Computed values

| Formula | Space group | System | Theory | Relative volume variation [%] |
|---|---|---|---|---|
| trigonal Ga₇AlTeSe₇ | P3m1 | P = 4 GPa | HSE06+D3 | -10.82 |
| trigonal InGa₅P₂Sb₄ | P3m1 | P = 2 GPa | DFT-r2SCAN | -3.209 |
| rhombohedral SnGe₁₂Si | R3m | P = 8 GPa | DFT-r2SCAN | -8.877 |
| rhombohedral Sr₂La₂NiW₂O₁₂ | R3̄m | P = 10 GPa | DFT-r2SCAN | -6.180 |